Computed values

[r2SCAN+rVV10//rev-vdW-DF2] the reaction Al(CH3)3* → Al(CH3)2* + CH3* on Al/Ni-terminated NiAl(110) precovered with 4.3 CO per nm², 0.94 nm² cell (remark: the same calculation in rev-vdW-DF2 missed its lab check on clean surfaces' barriers): activation energy (Ea) relative to the adsorbed reactant state = 0.12 eV, Ea,app (from the gas-phase reactant) = -1.00 eV, ΔEa,app (covered − clean), with gas-phase reference states = 0.02 eV
[ωB97M-V//ωB97X-D3(BJ)] the gas-phase dissociative electron attachment e⁻ + SeH(NHMe) → SeH⁻ + NHMe (remark: not checked against measurements): 0 K thermochemical threshold energy = 0.08 eV
[PBEsol on HSE06 geometries] ordered Hf₀.₅Zr₀.₅O₂ (Pc), C at the O position (C(O)), polar orthorhombic phase, Hf and Zr in alternate (001) planes, charge +3, spin 1/2, on the O site with 2 Hf and 2 Zr at a mean 2.19 Å, about C1 symmetry, nucleus: Hf with 7 O at 2.04 to 2.27 Å, 4.8 Å from the atom with the most spin (remark: the isotropic part lacks core polarization): A_iso(¹⁷⁷Hf) = 15.2 MHz, ¹⁷⁷Hf anisotropic hyperfine parameter b (A∥ = a + 2b) = 0.66 MHz
[RPBE ΔSCF on r2SCAN+rVV10 geometries] bare Cu(111) surface, Cl atom (bonded to 3 Cu of the surface; one of 2 alike) of reacted Cl2 (split into 2 × Cl (on Cu)), surface coverage 1.14 nm⁻² (remark: not checked against measurements; other products may be lower): Cl 2p3/2 XPS chemical shift referenced to Cl bonded to Cl in gas-phase Cl₂, with the work function of the surface without adsorbate added = -4.86 eV
[transition-state theory on rev-vdW-DF2//r2SCAN+rVV10] pristine W(110), reaction HfCp(NMe2)3 → C11H22HfN3* + H* (by C-H scission; HfCp(NMe2)3 = (cyclopentadienyl)tris(dimethylamido)hafnium) at a full inhibitor layer of CF3COOH (bound by CF3COOH → C2OF3* + O* + ½ H2; 3.4 per nm²), cell footprint 1.48 nm², gas pressure set to 10 Pa (remark: not checked against measurements; with estimated vibrations): log10 of the reactive sticking coefficient at 250 °C = 0.0
[transition-state theory on rev-vdW-DF2//r2SCAN+rVV10] bare TiN(100), bis(ethylbenzene)molybdenum adsorbed, 1.16 nm² cell, gas at 10 Pa (remark: not checked against measurements; a structure isn't fully relaxed): log10 θeq of the intact molecule at 250 °C, neglecting reactions = -4.9
[rev-vdW-DF2] Cl_S in freestanding 1L WS₂ (2H phase, biaxial strain ε = +2%): stable charge state at midgap Fermi level = 1 e
[r2SCAN+rVV10] free-standing wurtzite (P6_3mc) ZnO(112̄0) slab with 8 cation layers, uncovered surfaces (remark: not checked against measurements; the k-mesh can miss a band edge): average bulk-based EA of the two surfaces = 5.08 eV
[harmonic transition-state theory on optB88-vdW//rev-vdW-DF2] reaction NH₃* + F* → NH₂* + HF* on Ni-terminated δ-Ni₂Si(100) (axes b < a < c) (remark: the same calculation in rev-vdW-DF2 missed its lab check on barriers): log10 of the site-normalized forward rate constant in s⁻¹ at unit coverages, 200 °C = 0.6, log10 of the site-normalized forward rate constant in s⁻¹ at unit coverages, 300 °C = 2.7, log10 of the site-normalized forward rate constant in s⁻¹ at unit coverages, 400 °C = 4.2, log₁₀(k_−1/s⁻¹), reverse step, per site with θ = 1 for each reacting adsorbate, T = 300 °C = 11.6
[a collision-limit estimate on PBE0-D3(BJ)] the gas-phase reaction HfI(OMe)3 → Hf(OMe)3 + I (remark: not checked against measurements): upper bound on log10(k∞/s⁻¹) at 200 °C = -22.0, upper bound on log10(k∞/s⁻¹) at 300 °C = -14.9, upper bound on log10(k∞/s⁻¹) at 400 °C = -9.8
[PBEsol + Boltzmann transport] beta1-ZnNi (remark: the same calculation in r2SCAN missed its lab check): ρa(295 K), phonon-limited = 4.79 μΩ cm, electrical resistivity due to phonon scattering at 295 K, current along c = 2.36 μΩ cm, directionally averaged electron-phonon resistivity at 295 K = 3.57 μΩ cm
[PBE0-D3(BJ)/SMD//B3LYP-D4] HCl-mediated V–O bond scission in the V₂O₅ model cluster VO(OH)₂-OVO(OH)₂ in water, microsolvated by 3 additional H2O, c(preassociated etchant) = 1 mol/L, entering ligand first adds to the metal center (remark: this method missed its lab check; includes the metal's uptake of water; the metal may hold too few waters; forms with a further bridge, which can be much lower, were left out): reactant-complex free energy at 25 °C, referenced to the free reactants = 8.0 kJ mol⁻¹, G(TS1) − G(separated reactants) for V–Cl bond formation with H transfer at 25 °C = 54.7 kJ mol⁻¹, free energy at 25 °C of the intermediate with the bond unbroken and a new non-aqua ligand on the metal centre, relative to the isolated reactants = 26.1 kJ mol⁻¹, ΔG‡(TS2) with respect to the separated reactants for V–O bond scission at 25 °C = 49.1 kJ mol⁻¹, Gibbs free energy of the product complex relative to the separated reactants at 25 °C = 17.1 kJ mol⁻¹
[r²SCAN] Σ29 (423)[11-2] symmetric tilt grain boundary in rock-salt MgO (remark: not checked against measurements): work of separation = 2.74 J/m²
[ωB97M(2)//PBE0-D3(BJ)] gas-phase reaction TiI4 + SiH4 → TiHI3 + SiH3I (remark: not checked against measurements): enthalpy change of the reaction at 298 K = 123.3 kJ mol⁻¹
[r²SCAN] amorphous Ga2O3, Ga atom (neighbours O at 1.84, 1.84, 1.86 and 1.90 Å; nearest metal Ga at 3.16 Å; 4.13 Å from the defect) at an O vacancy (charge +1; the missing O was bonded to 4 Ga; nearest metals Ga at 1.7 Å, Ga at 2.1 Å, Ga at 2.2 Å, Ga at 2.3 Å and Ga at 3.3 Å) (remark: not checked against measurements; a learned potential made the glass; this method's Ga and In couplings were 30 to 70% too small in two measured radicals; the isotropic part lacks core polarization; this form is never the stable one in HSE06): Ga-69 isotropic HFCC = 119 MHz, ⁶⁹Ga hyperfine tensor eigenvalue closest to zero = 115 MHz, principal ⁶⁹Ga hyperfine coupling constant of intermediate magnitude = 116 MHz, ⁶⁹Ga hyperfine tensor eigenvalue of greatest magnitude = 127 MHz
[ωB97M-V//ωB97X-D3(BJ)] the gas-phase dissociation SbPhCl2⁻ → SbPhCl + Cl⁻ (remark: not checked against measurements): fragmentation energy at 0 K = 1.50 eV